Simulation summary

Calculations on the cubic perovskite strontium chromite(211) surface (Pm-3m) with DFT (r2SCAN) yield a surface energy of 0.8 J/m².
With DFT (r2SCAN), we obtain for niobium monoarsenide (I41md) a density of 7.92 g/cm³, an energy above competing phases of -107 meV/atom, a cohesive energy of 5.44 eV/atom and a states at Fermi level of 0.06 per eV per atom. In experiments on it, the density is 7.93 g/cm³ (tetragonal).